Calculated properties

## bare Ru(0001), reaction Ru(tmm)(CO)3 → C7H5O3Ru* + H* (by C-H scission; Ru(tmm)(CO)3 = tricarbonyl(trimethylenemethane)ruthenium) at a full inhibitor layer of 1,2,4-triazole (bound by triazole → C2H3N3*; 3.8 per nm²), less one molecule per cell,, 1.57 nm² cell
r2SCAN+rVV10 results
remark: not checked against measurements; the inhibitors move aside, over an unknown barrier
adsorbed-product state energy with respect to the isolated reactants: -2.10 eV

## clean W(110) surface, reaction C6H9* + H2 → hexyne + H* at a full inhibitor layer of 3-hexyne (bound by hexyne → C6H9* + ½ H2; 3.4 per nm²), 1.48 nm² supercell
RPBE//r2SCAN+rVV10 results
remark: r2SCAN+rVV10 missed its lab check on layers' densities and losses
adsorbed-product state energy with respect to the isolated reactants: -0.82 eV
overall energy change of reaction from isolated reactants to isolated products: 0.37 eV
by-product desorption energy: 1.20 eV

## Si2N2O in non-crystalline form, reaction Si-N + H2O → Si-OH + H-N of one molecule with one Si-N bond, local geometry of one bond selected for a low transition state: length 1.88 Å, Si–N–Si angles involving it 89° and 156°, 4 N nearest neighbours at the attacked Si, 3 Si at the leaving N
r2SCAN on r2SCAN+rVV10 geometries results
remark: the same calculation in r2SCAN+rVV10 missed its lab check on reaction energies; a learned potential made the glass
reaction energy relative to the gas-phase molecule and the pristine glass (negative = exothermic): -1.18 eV

## splitting of surface-bound NH into hydrogen and nitrogen adatoms on the (110) face of molybdenum already carrying 12.5 NH per square nanometer, surface cell area 1.12 nm²
rev-vdW-DF2 results
remark: not checked against measurements; the layer rearranges into a higher form than its reference, and a lower one may exist
ΔE_rxn (species adsorbed separately): -0.20 eV

## surface step RuCl* + H* → Ru* + HCl* over Al-terminated RuAl(100)
optB88-vdW//rev-vdW-DF2 results
remark: this method puts whole depositions too far uphill
ΔE_rxn (species adsorbed separately): 1.98 eV

## bare Cu(111), reaction [C4H9S]* + AlMe2(OiPr) → Me* + [C4H9S]AlMe(OiPr) (AlMe2(OiPr) = isopropoxodimethylaluminium) at a full inhibitor layer of butanethiol (bound by BuSH → C4H9S* + ½ H2; 6.1 per nm²), less one molecule per cell,, 1.48 nm² cell
r2SCAN+rVV10 results
remark: not checked against measurements
adsorbed-product state energy with respect to the isolated reactants: 0.05 eV

## elementary step Rh(CH2CHCHCH2)* + O* → Rh(CH2CHCCH2)* + OH* on Rh(111)
r2SCAN+rVV10//rev-vdW-DF2 results
remark: this method puts whole depositions too far uphill; the slab's lower magnetic state isn't used
ΔE_rxn (species adsorbed separately): 0.09 eV

## porous organosilicate glass (SiCOH) with two methyl groups to three Si (modelled as Si27C18O45H54), reaction Si-O + H2 → Si-H + H-O of one molecule with one Si-O bond, at one 1.62 Å bond picked as typical, with the attacked Si bonded to 3 O and 1 C, and the leaving O to 2 Si at an angle of 139° to the bond
r2SCAN on r2SCAN+rVV10 geometries results
remark: the same calculation in r2SCAN+rVV10 missed its lab check on reaction energies; the glass is a bond-switching model
reaction energy relative to the gas-phase molecule and the pristine glass (negative = exothermic): 1.33 eV

## the reaction Ir(CH2CHCH2)* + O* → Ir* + CH2CH(CH2)O* on Ir(211)
r2SCAN+rVV10//rev-vdW-DF2 results
remark: this method puts whole depositions too far uphill
ΔE_rxn (species adsorbed separately): 1.36 eV

## α-cristobalite SiO2(101) terminated by 4.9 non-geminal single silanol groups per nm², reaction O-SiMe3* + SiH2Cl2 → O-SiH2Cl* + SiMe3Cl (inhibitor's displacement; following O-H* + SiMe3(NMe2) → O-SiMe3* + HNMe2; the grafted Si is bonded to one O of the surface), 1.63 nm² surface cell
ωB97M-V//r2SCAN+rVV10 with a CCSD(T) cluster correction results
remark: not checked against measurements; other bonds change too
reaction energy after desorption of the gaseous product, relative to the separated reactants: -0.02 eV
energy of reaction from isolated reactants to adsorbed products, before any product desorbs: -0.42 eV
product desorption energy: 0.40 eV

## amorphous Si3N4 with 4.3 NH2 and 4.3 NH per 100 Å² of surface, reaction [C5H9O2]* + MoCl5 → Cl* + [C5H9O2]MoCl4 at a full inhibitor layer of pivalic acid (bound by tBuCOOH + NH2* → C5H9O2* + NH3; 3.4 per nm²), less one molecule per cell,, 1.16 nm² supercell
HSE06-D3(BJ)//r2SCAN+rVV10 results
remark: not checked against measurements; its edge-sharing tetrahedra may be unusually reactive; one patch of a glass that a learned potential made; the slab has a lower form
adsorbed-product state energy with respect to the isolated reactants: -0.61 eV
overall energy change of reaction from isolated reactants to isolated products: 0.04 eV

## cyclo[C(CH2)CCHCHCH]* dissociation to cyclo[C(CH2)CCCHCH]* + H* over the Sc/Si-terminated (010) surface of ScSi (indexed with c < a < b)
RPBE//rev-vdW-DF2 results
remark: not checked against measurements
ΔE_rxn (species adsorbed separately): 0.39 eV

## loss of one H atom from adsorbed CH3C to the N/Ti-terminated TiN(100) surface, leaving CH2C* and H*
r2SCAN+rVV10//rev-vdW-DF2 results
remark: not checked against measurements
ΔE_rxn (species adsorbed separately): 0.47 eV

## reaction Mo((CH3)3CN)2(N(CH3)2)2* → Mo((CH3)3CN)2(N(CH3)2)* + N(CH3)2* on Mo/N-terminated β-Mo2N(001)
r2SCAN+rVV10//rev-vdW-DF2 results
remark: this method puts whole depositions too far uphill; the program warned about an electronic state
ΔE_rxn (species adsorbed separately): -0.08 eV

## RuH(PF3)3* ⟶ Ru(PF3)3* + H* dissociation on the mixed Ru/Si-terminated (110) facet of RuSi (CsCl type)
r2SCAN+rVV10//rev-vdW-DF2 results
remark: this method puts whole depositions too far uphill
ΔE_rxn (species adsorbed separately): 0.11 eV

## elementary step Rh(PF3)3* → Rh(PF3)2* + PF3* on Si-terminated RhSi(011) in the MnP structure (b < a < c setting)
r2SCAN+rVV10//rev-vdW-DF2 results
remark: this method puts whole depositions too far uphill
ΔE_rxn (species adsorbed separately): -0.34 eV

## otherwise H-covered Si(001)-2×1 with unrebonded SB steps, reaction SiH2Cl* + H* → SiH2* + HCl(g) (elimination from an adsorbed fragment; the group's Cl leaves with the other site's H) at two neighbouring atoms of a step's edge (Si-SiH2Cl and Si-H), 4.73 nm² cell
RPBE//r2SCAN+rVV10 results
remark: not checked against measurements; the path's product lies well above the lowest
reaction energy including product desorption: 2.68 eV
ΔE(ads. products), pre-desorption reaction energy: 2.51 eV
product desorption energy: 0.16 eV

## Al(C2H5)(CH3)* dissociation to Al(C2H5)* + CH3* on Al3Ta(110)-Al
optB88-vdW//rev-vdW-DF2 results
remark: this method puts whole depositions too far uphill
ΔE_rxn (species adsorbed separately): 0.28 eV

## reaction Pt(CH3C(O)CHC(CH2)O)* → Pt* + CH3C(O)CHC(CH2)O* on Si-terminated PtSi(011) (axes b < a < c)
RPBE//rev-vdW-DF2 results
remark: this method puts whole depositions too far uphill
ΔE_rxn (species adsorbed separately): 0.06 eV

## a-Al2O3 with a surface OH coverage of 7.2 per nm², reaction aniline → NHPh* + H* (by N-H scission), 1.11 nm² supercell
r2SCAN+rVV10 results
remark: not checked against measurements; one patch of a glass that a learned potential made; other bonds change too; the slab has a lower form
adsorbed-product state energy with respect to the isolated reactants: -0.71 eV

## the reaction MoOCl* → MoCl* + O* on Si-terminated hexagonal MoSi2(10-11)
RPBE//rev-vdW-DF2 results
remark: this method puts whole depositions too far uphill
ΔE_rxn (species adsorbed separately): -0.44 eV

## bare (111) surface of cubic bixbyite Y2O3, etch step Cl2(g) → Cl (on 1 O) + Cl (on 3 Y) (Cl2 breaking its Cl-Cl bond), 1.94 nm² surface cell
RPBE//r2SCAN+rVV10 results
remark: not checked against measurements
reaction energy ΔEr (product relative to isolated reactants): -1.45 eV